First-principles data

amorphous Ga-Zn oxide (Ga:Zn = 1:2), O atom (bonded to 1 Ga and 3 Zn; 3.05 Å from the defect) at interstitial H (charge +1; as a hydroxyl; nearest metals Zn at 2.3 Å, Ga at 2.4 Å, Ga at 2.8 Å, Zn at 3.0 Å and Zn at 3.1 Å) | r²SCAN (remark: such values missed their lab check; a learned potential made the glass; includes a lasting rearrangement of the glass) | ¹⁷O quadrupolar coupling constant C_Q -3.06 MHz | asymmetry η$_Q$ of the quadrupole coupling tensor 0.69
PSG with a 1:8 P:Si atomic ratio (modeled as Si$_{32}$P$_4$O$_{74}$), reaction Si-O + H2O → Si-OH + H-O of one molecule with one Si-O bond, one site chosen for a low-lying TS, d(Si–O) = 1.63 Å, ∠Si–O–Si = 126°, 4 O on the attacked Si, 2 Si on the leaving O | rev-vdW-DF2 on r2SCAN+rVV10 geometries (remark: barely checked against measurements; the glass is a bond-switching model; probably about 0.2 eV too low, to judge by coupled cluster on molecules) | ΔE‡ (relative to the separated gas molecule and glass) 0.37 eV | activation barrier ΔE‡ referenced to the molecule's most stable precursor state at the bond 0.67 eV
isolated neutral Ne–W atom pair, most stable electronic state found within the spin-unrestricted approach | scalar-relativistic r2SCAN | N$_α$ − N$_β$ at R = 2 Å 6 | N$_α$ − N$_β$ at R = 2.2 Å 6 | N$_α$ − N$_β$ at R = 2.4 Å 6 | N$_α$ − N$_β$ at R = 2.6 Å 6 | N$_α$ − N$_β$ at R = 2.8 Å 6 | N$_α$ − N$_β$ at R = 3 Å 6
Al2O3 on Al0.25Ga0.75N(0001), O atom (bonded to 3 Al at 1.86 to 1.91 Å; 2.4 Å from the defect's centre; 1.3 Å into the amorphous Al2O3 from the interface at the N face (000-1) of Al0.25Ga0.75N) at an O vacancy (charge +2; 3.2 Å into the amorphous Al2O3 from the interface at the N face (000-1) of Al0.25Ga0.75N) in a stack | HSE06 (remark: one small model of the interface; the glass has partly ordered; includes a wider rearrangement of the stack; atoms move off their sites) | IAO-derived net atomic charge q(O) in the ground state -0.87 e
Si(100)-(2×1), with one H on each dimer atom, carrying the product of Mo(CO)6 → Mo(CO)5* + CO, reaction Mo(CO)5* + H2 → Mo(CO)4(H2)* + CO, 1.18 nm² supercell | rev-vdW-DF2//r2SCAN+rVV10 (remark: not checked against measurements; a lower path may exist; the ligand could probably leave far faster unaided) | activation barrier relative to the adsorbed state 1.56 eV | ΔE‡ relative to the separated reactants 1.49 eV
4H-SiC, Ag substitutional on Si (Ag$_{Si}$), lowest formation energy configuration for each q | r²SCAN (remark: not checked against measurements) | V$_{rel}$ (q = 0) 8.8 Å3 | rate of change of formation energy with (001) in-plane biaxial tensile strain at charge 0 -224 meV/% | formation energy change per unit tensile strain under [100] uniaxial stress, defect charge 0 -89 meV/%
2H-WS2 (P63/mmc) with Nb on 4.17% of the W sites (7.7×10²⁰ cm⁻³), bulk layered crystal, periodic array of neutral dopants, at the undoped r2SCAN+rVV10 lattice | r2SCAN+rVV10 (remark: not checked against measurements) | direction-averaged linear strain of the lattice at zero stress -0.063 % | strain along the c axis if the cell were allowed to relax -0.831 % | eigenstrain perpendicular to the c axis 0.321 % | Δa/a per unit doping concentration -0.82 Å3 | computed strain-only band gap change ΔE$_g$ on doping -0.047 eV
aqueous cleavage of the Si-O bond of Si(OH)2-O in the ring Si(OH)2O(Si(OH)2O)3 (a cluster model of SiO2) by F⁻, 1 M etchant, 3 more waters treated explicitly, associative channel | r2SCAN-D4/SMD//B3LYP-D4 (remark: this method missed its lab check) | overall free-energy barrier ΔG‡ (25 °C, largest climb from the reactants or any earlier minimum) 53.3 kJ/mol | log10(k$_{Eyring}$/s⁻¹) per bond at 25 °C with 1 mol/L etchant 3.5
NCO neutral loss (SiH(NCO)⁻ → SiH⁻, gas phase) | ωB97M-V//ωB97X-D3(BJ) (remark: not checked against measurements) | reaction energy for dissociation at 0 K 4.71 eV
aqueous cleavage of the Ga-O bond of Ga(OH)2(H2O)-OZn(OH)(H2O)2 (a cluster model of an oxide of In, Ga, Zn or Sn, such as IGZO or ITO) by water, hydrolysis in pure water, 3 additional explicit water molecules | LC-ωPBE-D3(BJ)/SMD//B3LYP-D4 (remark: this method missed its lab check; the metal has fewer neighbors than in many solids, so may react far more easily than its film; the metal may hold too few waters; ωB97M-V's barriers on metals are below measured ones; forms with a further bridge, which can be much lower, were left out) | overall free-energy barrier ΔG‡ (25 °C, largest climb from the reactants or any earlier minimum) 47.4 kJ/mol | log10 of the Eyring rate constant per bond (s⁻¹) in pure water at 25 °C 4.5
oxygen vacancy in amorphous indium–zinc oxide (In:Zn atomic ratio 2:1), site mean | HSE06 (remark: a learned potential made the glass; probably too shallow; leaves out levels buried in the valence band, so may be too shallow; some of its traps are shallow in r2SCAN, and may ionise in a larger cell) | occupied Kohn–Sham defect level relative to the CBM, q = 0 -0.80 eV
gas-phase reaction Mg(NiPr2)2 → MgH(NiPr2) + iPrN=CMe2 | transition-state theory on CCSD(T)//PBE0-D3(BJ) (remark: not checked against measurements; the saddle lies below the separated products) | log10 k$_{uni}$ (s⁻¹) in the high-pressure limit at 200 °C -0.7 | log10 k$_{uni}$ (s⁻¹) in the high-pressure limit at 300 °C 1.7 | log10 k$_{uni}$ (s⁻¹) in the high-pressure limit at 400 °C 3.5